Calculations on an In atom (neighbours O at 2.10, 2.10, 2.10, 2.21 and 2.35 Å; H at 2.28 Å; nearest metal Ga at 2.96 Å; 2.28 Å from the defect) at an O vacancy holding two H (charge +1; as two H on metals; the missing O was bonded to 2 In and 1 Ga; nearest metals Ga at 1.7 Å, In at 2.0 Å, In at 2.4 Å, Ga at 3.3 Å and Zn at 3.9 Å) in a-InGaZnO4 at a low density of 4.75 g/cm³ with LAK on r2SCAN geometries (remark: a learned potential made the glass; the structure isn't a minimum in HSE06; this form is never the stable one in HSE06) yield a s-projected atomic spin population (PAW sphere) of -0.006 electrons, an on-site p spin magnetisation within the PAW radius of -0.003 electrons and a d-orbital spin population in the atom's PAW sphere of 0.003 electrons.